DFT results

Crystal	Space group	Theory	Result
Rb2VCl5F	I4mm, No. 107	r2SCAN+U+rVV10	electron DOS mass mde 6.0 m0; effective density of states in the conduction band at room temperature 3.7e+20 cm⁻³; spacing of the two lowest conduction bands in the spin channel of the CBM 0.01 eV; hole effective mass 13 m0; hole DOS effective mass 8.6 m0; valence band effective density of states Nv at room temperature 6.3e+20 cm⁻³
BaReO4	I41/a	DFT-r2SCAN	electron DOS mass mde 5.3 m0; effective density of states in the conduction band at room temperature 3.1e+20 cm⁻³; spacing of the two lowest conduction bands in the spin channel of the CBM 0.02 eV; hole effective mass 16 m0; hole DOS effective mass 13 m0; valence band effective density of states Nv at room temperature 1.2e+21 cm⁻³
Tl2CeAg2S4	C2/m, No. 12	r2SCAN+rVV10	electron DOS mass mde 31 m0; effective density of states in the conduction band at room temperature 4.4e+21 cm⁻³; energy separation between the two lowest conduction bands 0.02 eV; hole effective mass 2.0 m0; hole DOS effective mass 2.9 m0; valence band effective density of states Nv at room temperature 1.2e+20 cm⁻³
TlSiF5	Imm2, No. 44	DFT-r2SCAN	electron DOS mass mde 1.2 m0; effective density of states in the conduction band at room temperature 3.3e+19 cm⁻³; energy separation between the two lowest conduction bands 1.44 eV; hole effective mass 2.4 m0; hole DOS effective mass 5.3 m0; valence band effective density of states Nv at room temperature 3e+20 cm⁻³
RePCl9	P-1	r2SCAN+rVV10	electron DOS mass mde 8.1 m0; effective density of states in the conduction band at room temperature 5.7e+20 cm⁻³; spacing of the two lowest conduction bands in the spin channel of the CBM 0.03 eV; hole effective mass 39 m0; hole DOS effective mass 10 m0; valence band effective density of states Nv at room temperature 8.3e+20 cm⁻³
C8H8Cl2N4	P-1, No. 2	r2SCAN+rVV10	electron DOS mass mde 4.7 m0; effective density of states in the conduction band at room temperature 2.6e+20 cm⁻³; energy separation between the two lowest conduction bands 0.20 eV; hole effective mass 3.5 m0; hole DOS effective mass 3.2 m0; valence band effective density of states Nv at room temperature 1.4e+20 cm⁻³
CdPd2(PO4)2	Fddd, No. 70	DFT-r2SCAN	electron DOS mass mde 0.89 m0; effective density of states in the conduction band at room temperature 2.1e+19 cm⁻³; energy separation between the two lowest conduction bands 0.21 eV; hole effective mass 2.3 m0; hole DOS effective mass 4.1 m0; valence band effective density of states Nv at room temperature 2.1e+20 cm⁻³
C13H9Cl2NO3S	P-1, No. 2	r2SCAN+rVV10	electron DOS mass mde 8.5 m0; effective density of states in the conduction band at room temperature 6.3e+20 cm⁻³; energy separation between the two lowest conduction bands 0.01 eV; hole effective mass 15 m0; hole DOS effective mass 10 m0; valence band effective density of states Nv at room temperature 8e+20 cm⁻³
FeF3	P6/mmm, No. 191	r2SCAN+U	electron DOS mass mde 36 m0; effective density of states in the conduction band at room temperature 5.4e+21 cm⁻³; spacing of the two lowest conduction bands in the spin channel of the CBM 0.00 eV; hole effective mass 4.8 m0; hole DOS effective mass 7.6 m0; valence band effective density of states Nv at room temperature 5.2e+20 cm⁻³
Na3Pu2SbSe6	C2/m, No. 12	r2SCAN+rVV10	electron DOS mass mde 11 m0; effective density of states in the conduction band at room temperature 8.6e+20 cm⁻³; spacing of the two lowest conduction bands in the spin channel of the CBM 0.00 eV; energy separation to the opposite-spin conduction band minimum 1.03 eV; hole effective mass 3.8 m0; hole DOS effective mass 2.5 m0
Rb2InTiI6	P-1, No. 2	r2SCAN+U+rVV10	electron DOS mass mde 4.8 m0; effective density of states in the conduction band at room temperature 2.6e+20 cm⁻³; spacing of the two lowest conduction bands in the spin channel of the CBM 0.12 eV; hole effective mass 0.72 m0; hole DOS effective mass 1.4 m0; valence band effective density of states Nv at room temperature 4.1e+19 cm⁻³
SrLaMnFeO6	Cm	r2SCAN+U	electron DOS mass mde 1.0 m0; effective density of states in the conduction band at room temperature 2.5e+19 cm⁻³; spacing of the two lowest conduction bands in the spin channel of the CBM 1.47 eV; energy separation to the opposite-spin conduction band minimum 0.17 eV; hole effective mass 0.76 m0; hole DOS effective mass 1.7 m0
Cu2ZnGeSe2S2	Fmm2, No. 42	DFT-r2SCAN	electron DOS mass mde 0.12 m0; effective density of states in the conduction band at room temperature 1e+18 cm⁻³; energy separation between the two lowest conduction bands 1.45 eV; hole effective mass 0.54 m0; hole DOS effective mass 0.95 m0; valence band effective density of states Nv at room temperature 2.3e+19 cm⁻³
BiInO3	R3c	DFT-r2SCAN	electron DOS mass mde 2.5 m0; effective density of states in the conduction band at room temperature 9.9e+19 cm⁻³; energy separation between the two lowest conduction bands 0.77 eV; hole effective mass 2.8 m0; hole DOS effective mass 13 m0; valence band effective density of states Nv at room temperature 1.1e+21 cm⁻³
BaSiSe3	C2/m, No. 12	r2SCAN+rVV10	electron DOS mass mde 2.3 m0; effective density of states in the conduction band at room temperature 8.7e+19 cm⁻³; energy separation between the two lowest conduction bands 0.10 eV; hole effective mass 1.2 m0; hole DOS effective mass 3.0 m0; valence band effective density of states Nv at room temperature 1.3e+20 cm⁻³
KAgSO4	P63, No. 173	DFT-r2SCAN	electron DOS mass mde 0.60 m0; effective density of states in the conduction band at room temperature 1.2e+19 cm⁻³; energy separation between the two lowest conduction bands 0.92 eV; hole effective mass 3.0 m0; hole DOS effective mass 13 m0; valence band effective density of states Nv at room temperature 1.2e+21 cm⁻³
CrV(P2O7)2	P1, No. 1	r2SCAN+U	electron DOS mass mde 5.4 m0; effective density of states in the conduction band at room temperature 3.1e+20 cm⁻³; spacing of the two lowest conduction bands in the spin channel of the CBM 0.14 eV; energy separation to the opposite-spin conduction band minimum 0.11 eV; hole effective mass 4.2 m0; hole DOS effective mass 3.4 m0
Y2NpO6	Immm	DFT-r2SCAN	electron DOS mass mde 7.0 m0; effective density of states in the conduction band at room temperature 4.7e+20 cm⁻³; spacing of the two lowest conduction bands in the spin channel of the CBM 0.00 eV; energy separation to the opposite-spin conduction band minimum 0.50 eV; hole effective mass 6.9 m0; hole DOS effective mass 8.5 m0
Mg2FeWO6	P21/c, No. 14	r2SCAN+U	electron DOS mass mde 3.0 m0; effective density of states in the conduction band at room temperature 1.3e+20 cm⁻³; spacing of the two lowest conduction bands in the spin channel of the CBM 0.03 eV; hole effective mass 37 m0; hole DOS effective mass 20 m0; valence band effective density of states Nv at room temperature 2.2e+21 cm⁻³
PrCuS2	P21/c, No. 14	DFT-r2SCAN	electron DOS mass mde 0.52 m0; effective density of states in the conduction band at room temperature 9.5e+18 cm⁻³; energy separation between the two lowest conduction bands 0.82 eV; hole effective mass 0.71 m0; hole DOS effective mass 0.92 m0; valence band effective density of states Nv at room temperature 2.2e+19 cm⁻³
Rb3Pb2PuS6	C2/m, No. 12	r2SCAN+rVV10	electron DOS mass mde 17 m0; effective density of states in the conduction band at room temperature 1.7e+21 cm⁻³; spacing of the two lowest conduction bands in the spin channel of the CBM 0.09 eV; hole effective mass 1.2 m0; hole DOS effective mass 2.6 m0; valence band effective density of states Nv at room temperature 1.1e+20 cm⁻³
Rb3BiPu2O9	P3m1, No. 156	DFT-r2SCAN	electron DOS mass mde 4.3 m0; effective density of states in the conduction band at room temperature 2.2e+20 cm⁻³; spacing of the two lowest conduction bands in the spin channel of the CBM 0.22 eV; energy separation to the opposite-spin conduction band minimum 0.28 eV; hole effective mass 13 m0; hole DOS effective mass 10 m0
K2TlLaBr6	R3, No. 146	r2SCAN+rVV10	electron DOS mass mde 40 m0; effective density of states in the conduction band at room temperature 6.2e+21 cm⁻³; energy separation between the two lowest conduction bands 0.04 eV; hole effective mass 2.6 m0; hole DOS effective mass 3.0 m0; valence band effective density of states Nv at room temperature 1.3e+20 cm⁻³
Li2CuSiO4	I-42m	DFT-r2SCAN	electron DOS mass mde 12 m0; effective density of states in the conduction band at room temperature 1e+21 cm⁻³; spacing of the two lowest conduction bands in the spin channel of the CBM 3.30 eV; hole effective mass 14 m0; hole DOS effective mass 24 m0; valence band effective density of states Nv at room temperature 3e+21 cm⁻³
MnGa4O8	C2/m, No. 12	r2SCAN+U	electron DOS mass mde 9.7 m0; effective density of states in the conduction band at room temperature 7.6e+20 cm⁻³; spacing of the two lowest conduction bands in the spin channel of the CBM 0.94 eV; energy separation to the opposite-spin conduction band minimum 0.89 eV; hole effective mass 5.6 m0; hole DOS effective mass 7.4 m0
K2MnHf2Te6	C2/m, No. 12	r2SCAN+rVV10	electron DOS mass mde 2.4 m0; effective density of states in the conduction band at room temperature 9.1e+19 cm⁻³; spacing of the two lowest conduction bands in the spin channel of the CBM 0.04 eV; hole effective mass 0.78 m0; hole DOS effective mass 1.9 m0; valence band effective density of states Nv at room temperature 6.8e+19 cm⁻³
Tl2Ti2O5	C2/m, No. 12	DFT-r2SCAN	electron DOS mass mde 0.89 m0; effective density of states in the conduction band at room temperature 2.1e+19 cm⁻³; energy separation between the two lowest conduction bands 0.78 eV; hole effective mass 1.9 m0; hole DOS effective mass 5.3 m0; valence band effective density of states Nv at room temperature 3.1e+20 cm⁻³
EuYAuTe3	Cmcm	r2SCAN+rVV10	electron DOS mass mde 0.55 m0; effective density of states in the conduction band at room temperature 1e+19 cm⁻³; spacing of the two lowest conduction bands in the spin channel of the CBM 0.08 eV; energy separation to the opposite-spin conduction band minimum 0.14 eV; hole effective mass 6.8 m0; hole DOS effective mass 4.4 m0
Zn2FeSbO6	R3, No. 146	r2SCAN+U	electron DOS mass mde 4.6 m0; effective density of states in the conduction band at room temperature 2.5e+20 cm⁻³; spacing of the two lowest conduction bands in the spin channel of the CBM 0.09 eV; hole effective mass 3.4 m0; hole DOS effective mass 3.9 m0; valence band effective density of states Nv at room temperature 1.9e+20 cm⁻³
CsMn(SeO4)2	C2/m, No. 12	DFT-r2SCAN	electron DOS mass mde 7.9 m0; effective density of states in the conduction band at room temperature 5.6e+20 cm⁻³; spacing of the two lowest conduction bands in the spin channel of the CBM 1.77 eV; hole effective mass 9.9 m0; hole DOS effective mass 12 m0; valence band effective density of states Nv at room temperature 1.1e+21 cm⁻³
Mn2RhS4	P4122, No. 91	DFT-r2SCAN	electron DOS mass mde 1.7 m0; effective density of states in the conduction band at room temperature 5.7e+19 cm⁻³; spacing of the two lowest conduction bands in the spin channel of the CBM 0.00 eV; hole effective mass 5.8 m0; hole DOS effective mass 12 m0; valence band effective density of states Nv at room temperature 9.8e+20 cm⁻³
AgAl5Te8	P-42m, No. 111	r2SCAN+rVV10	electron DOS mass mde 0.92 m0; effective density of states in the conduction band at room temperature 2.2e+19 cm⁻³; energy separation between the two lowest conduction bands 0.00 eV; hole effective mass 0.77 m0; hole DOS effective mass 2.8 m0; valence band effective density of states Nv at room temperature 1.2e+20 cm⁻³